Simulation summary

At the r²SCAN level, monoclinic digallium trisulfide shows an electron band mass of 0.29 m_e.